First-principles data

LaNI [C2/m] by r2SCAN+rVV10 => formation energy -1.58 eV/atom
BaRh2Si9 [C2/c], silicon-site indium, at (0.0, 0.34, 0.52), Wyckoff 8f by HSE06 => transition level above valence band (0/-1) 0.00 eV, transition level below conduction band (0/-1) 0.34 eV
rutile SnO2, indium-zinc pair (In_Sn–Zn_Sn) by HSE06 (remark: the host may rearrange around In_Sn–Zn_Sn(-1)) => transition level above valence band (-1/-2) 1.56 eV, transition level below conduction band (-1/-2) 1.28 eV
ScNiRu [Imma], (011) face, terminated by half a layer of Sc over Ru by r2SCAN => work function 3.84 eV
AgMg2InS4 [I-42m], sulfur-site nitrogen by r2SCAN with HSE06 band edges => zero phonon line (electron capture at charge 0) 1.72 eV, relaxation energy (electron capture at charge 0) 0.36 eV, mean phonon energy (electron capture at charge 0) 39 meV, lower bound on the Huang Rhys factor (electron capture at charge 0) 9.3, classical barrier to nonradiative capture (electron capture at charge 0) 1.25 eV, emission peak if radiative (electron capture at charge 0) 1.35 eV
BaLaGa [P4/nmm] by r2SCAN+rVV10 => exfoliation energy 44.7 meV/Å², exfoliation energy 122 meV/atom, layer states at Fermi level 0.81 per eV per atom, layer work function 2.73 eV, layer net moment 0.36 μB per formula unit
LiIrSn4 [I4/mcm], (101) surface, ending in half a plane of Li over Sn by r2SCAN => tensile surface stress averaged over directions 1.4 N/m
VOF3 [P1] by r2SCAN+rVV10 => nearest neighbours (V–O) 1.56 Å, nearest neighbours (V–F) 1.73 Å
CuAu-I ordered In0.5Ga0.5As [P-4m2], zinc-vacancy pair (Zn_Ga–V_As), compositionally ordered alloy by HSE06 => transition level above valence band (+2/0) 0.04 eV, transition level below conduction band (+2/0) 0.59 eV
LaMg5Ir2 [Immm], (011) face, terminated by half a layer of La over Mg by r2SCAN => tensile surface stress averaged over directions 0.5 N/m
BaLa2PtO5 [P4/mbm], (110) face, terminated by La over half a layer of Ba2O2 and 2 O, from the bulk band edges by r2SCAN (remark: The ionisation energy lies outside the usual range, so it may be wrong) => ionization energy 1.60 eV
η-Zr4Pd2O, (110) face, terminated by Zr2Pd0.5 (out of Zr2Pd) over ZrO and, on the other side, terminated by 0.5 Pd (out of Zr2Pd) over Zr3Pd2O by r2SCAN => mean surface energy 1.88 J/m², mean tensile surface stress averaged over directions 2.5 N/m
tetragonal SrTiO3, vanadium hopping between interstitial positions, 5+ charge state by r2SCAN => migration barrier (in all three dimensions) 2.21 eV
CoNbO4 [C2/m] by r2SCAN+U => formation energy -2.21 eV/atom
half-Heusler ScAuSn, gold-on-scandium antisite, at the defect's most favorable μ limit by r2SCAN with HSE06 band edges => formation energy with Fermi level in mid gap 1.17 eV
NiPt3Si4 [P21/m], (100) surface, ending in half a plane of Si over 2 Si by r2SCAN => work function 5.02 eV
Na2Ir(OH)6 [P-1] by r2SCAN+rVV10 => nearest neighbours (O–H) 0.97 Å, nearest neighbours (Ir–O) 1.99 Å, nearest neighbours (Na–O) 2.32 Å
TaAs [I41md], neutral arsenic vacancy, As-rich by r2SCAN => unrelaxed formation energy 4.57 eV, change of net moment 0.0 μB
ordered CdTe0.75Se0.25 [R3m], cadmium-site lithium, 3a site at (0, 0, 0) by HSE06 => transition level above valence band (0/-1) 0.07 eV, transition level below conduction band (0/-1) 1.12 eV
ZnIn2SnP4 [I-42m], neutral P vacancy, P-rich by r2SCAN => unrelaxed formation energy 2.96 eV, change of net moment 1 μB
HT-clinoenstatite MgSiO3, silicon vacancy by r2SCAN with HSE06 band edges (remark: further charges may be stable) => emission width at 300 K (electron capture at charge -3) 0.80 eV
Ca2BiPtO6 [P21/c], (010) surface, ending in O over O and CaO by r2SCAN => outer atoms move out from slab middle (O) -0.25 Å
SbPS4 [P-1], antimony-site tellurium, Wyckoff site 2i, x = 0.14, y = 0.98, z = 0.34 by r2SCAN+rVV10 with HSE06 band edges => unpaired electrons (charge +1) 0.00, unpaired electrons (charge 0) 1, unpaired electrons (charge -1) 0.00
Sr2GaTaO6 [I4/m], gallium-site magnesium by r2SCAN with HSE06 band edges => transition level above valence band (0/-1) 0.56 eV, transition level below conduction band (0/-1) 5.10 eV
SrCu4Sn2 [I4/mcm], dilute Zn solute by r2SCAN (remark: it replaces Cu; with a chemical potential of 0.0 eV for the replaced atom) => heat of solution from its element 0.02 eV
ScAlTeO6 [P-31c], oxygen-site fluorine by r2SCAN with HSE06 band edges (remark: further charges may be stable) => zero phonon line (hole capture at charge -1) 3.51 eV, relaxation energy (hole capture at charge -1) 1.19 eV, mean phonon energy (hole capture at charge -1) 69 meV, lower bound on the Huang Rhys factor (hole capture at charge -1) 17.2, classical barrier to nonradiative capture (hole capture at charge -1) 1.13 eV, emission peak if radiative (hole capture at charge -1) 2.32 eV
C15 MgCu2, (100) face, terminated by half a layer of Mg over 2 Cu by r2SCAN => work function 3.92 eV
ordered Ga1.75Al0.25O3 [P-1], gallium interstitial by HSE06 => transition level above valence band (+3/+1) 3.71 eV, transition level below conduction band (+3/+1) 0.67 eV
Ca3NiMnO6 [R-3c] by r2SCAN+U => theoretical least direct gap 3.08 eV
rutile TiO2 [P42/mnm], Co on Ti's site by r2SCAN with HSE06 band edges => zero phonon line (electron capture at charge 0) 2.41 eV, relaxation energy (electron capture at charge 0) 0.56 eV, mean phonon energy (electron capture at charge 0) 79 meV, lower bound on the Huang Rhys factor (electron capture at charge 0) 7.0, classical barrier to nonradiative capture (electron capture at charge 0) 1.55 eV, emission peak if radiative (electron capture at charge 0) 1.86 eV
stannite Cu2HgGeS4 [I-42m], mercury-on-copper antisite, at the defect's most favorable μ limit by r2SCAN with HSE06 band edges => formation energy with Fermi level in mid gap 0.35 eV
Sb8Te3 [R-3m], (01-12) face, terminated by Sb over Sb and Te by r2SCAN+rVV10 => work function 4.55 eV